Simulation summary

[PBEsol] AgInSn in Cm, on the lattice of CuInSn: mean distance to the closest neighbouring atom = 2.751 Å, mean Ag-site bond distance (CN = 6) = 2.758 Å
[PBE] HfSi2N4 in No. 6, on the lattice of GeSi2N4: mean distance to the closest neighbouring atom = 1.767 Å, mean Hf-site bond distance (CN = 4) = 1.974 Å
[PBEsol] Hf4ZnSn in C2/m, +3% biaxial strain in the (001) plane, other dimensions held: mean distance to the closest neighbouring atom = 2.979 Å, shortest Sn–X distance (X in the first shell) = 3.030 Å, longest Sn bond length in the first coordination shell = 3.755 Å
[PBEsol] Mo2AgTe4 in No. 227, on the lattice of Cr2AgTe4: mean distance to the closest neighbouring atom = 2.644 Å, mean Mo-site bond distance (CN = 6) = 2.724 Å
[PBEsol] SrBaRhO4 in No. 107, on the lattice of SrPbRhO4: mean distance to the closest neighbouring atom = 2.106 Å, mean Ba-site bond distance (CN = 9) = 2.722 Å
[PBEsol] antimony(III) telluride, two-dimensional structure: mean distance to the closest neighbouring atom = 3.010 Å, vertical distance between the top and bottom atoms = 7.335 Å, lattice constant a = 4.235 Å, mean Sb-site bond distance (CN = 6) = 3.058 Å
[PBE] Zr2CN in No. 166, +1.5% biaxial strain in the (0001) plane, other dimensions held: mean distance to the closest neighbouring atom = 2.347 Å, shortest Zr–X distance (X in the first shell) = 2.343 Å, longest Zr bond length in the first coordination shell = 2.360 Å
[PBEsol] lanthanum monotelluride in No. 225, on the lattice of CeTe: mean distance to the closest neighbouring atom = 3.116 Å, mean La-site bond distance (CN = 6) = 3.116 Å
[PBE] monoclinic HfO2 in P21/c, +1.5% biaxial strain in the (100) plane (remark: doubtful): mean distance to the closest neighbouring atom = 2.103 Å, shortest Hf–X distance (X in the first shell) = 2.068 Å, longest Hf bond length in the first coordination shell = 2.306 Å
[PBEsol] K2CdSe2O6 in No. 166, on the lattice of Rb2CdSe2O6: mean distance to the closest neighbouring atom = 1.994 Å, mean K-site bond distance (CN = 9) = 3.034 Å
[r²SCAN] CaCdZn10 in No. 191, +3.6% uniaxial strain along [11-20], other dimensions held: mean distance to the closest neighbouring atom = 2.673 Å, shortest Ca–X distance (X in the first shell) = 3.078 Å, longest Ca bond length in the first coordination shell = 3.466 Å
[PBE] SnGeSiN4 in No. 6, -1.5% biaxial strain in the (100) plane, other dimensions held: mean distance to the closest neighbouring atom = 1.830 Å, shortest Si–X distance (X in the first shell) = 1.716 Å, longest Si bond length in the first coordination shell = 1.820 Å
[LDA] Nb2W3C2N3 in No. 6, +3% biaxial strain in the (010) plane, other dimensions held: mean distance to the closest neighbouring atom = 2.212 Å, shortest N–X distance (X in the first shell) = 2.190 Å, longest N bond length in the first coordination shell = 2.254 Å
[PBEsol] CoCrS2I2, two-dimensional structure: mean distance to the closest neighbouring atom = 2.397 Å, vertical distance between the top and bottom atoms = 5.817 Å, lattice constant a = 3.568 Å, length of lattice vector b = 4.497 Å, mean I-site bond distance (CN = 2) = 2.616 Å
[PBEsol] EuAu2Sn in No. 225, +2.4% biaxial strain in the (110) plane, other dimensions held: mean distance to the closest neighbouring atom = 3.059 Å, shortest Eu–X distance (X in the first shell) = 3.088 Å, longest Eu bond length in the first coordination shell = 3.098 Å
[PBE] RuNiTi2 in No. 123, on the lattice of RuNiAl2: mean distance to the closest neighbouring atom = 2.550 Å, mean Ti-site bond distance (CN = 14) = 2.730 Å
[PBEsol] La2ScInO6 in No. 14, +2.4% biaxial strain in the (001) plane, other dimensions held: mean distance to the closest neighbouring atom = 2.190 Å, shortest In–X distance (X in the first shell) = 2.185 Å, longest In bond length in the first coordination shell = 2.233 Å
[PBE] InB2P3 in No. 146, +2% biaxial strain in the (11-20) plane, other dimensions held: mean distance to the closest neighbouring atom = 2.087 Å, shortest P–X distance (X in the first shell) = 1.918 Å, longest P bond length in the first coordination shell = 2.649 Å
[PBEsol] ordered Sn0.5Si0.5C in No. 115, +1% biaxial strain in the (100) plane, other dimensions held: mean distance to the closest neighbouring atom = 1.993 Å, shortest Si–X distance (X in the first shell) = 1.936 Å, longest Si bond length in the first coordination shell = 1.946 Å
[PBEsol] ZrW3O8 in No. 1, on the lattice of Hf3ZrO8: mean distance to the closest neighbouring atom = 2.059 Å, mean W-site bond distance (CN = 7) = 2.114 Å
[PBE] MnTe, sheet (remark: not the ground state): mean distance to the closest neighbouring atom = 2.562 Å, vertical distance between the top and bottom atoms = 3.528 Å, lattice constant a = 3.716 Å, mean Mn-site bond distance (CN = 8) = 2.595 Å
[PBEsol] ordered Mo0.5W0.5S2, two-dimensional structure, +1.5% biaxial strain in its plane: mean distance to the closest neighbouring atom = 2.403 Å, vertical distance between the top and bottom atoms = 3.094 Å, shortest S–X distance (X in the first shell) = 2.400 Å, longest S bond length in the first coordination shell = 2.410 Å
[PBEsol] Mg2AgSn2 in I41/amd, +2.25% biaxial strain in the (100) plane, other dimensions held: mean distance to the closest neighbouring atom = 2.845 Å, shortest Ag–X distance (X in the first shell) = 2.799 Å, longest Ag bond length in the first coordination shell = 2.909 Å
[rev-vdW-DF2] Hf4SSe7 in P3m1, +2% biaxial strain in the (0001) plane, other dimensions held: mean distance to the closest neighbouring atom = 2.674 Å, shortest S–X distance (X in the first shell) = 2.575 Å, longest S bond length in the first coordination shell = 2.575 Å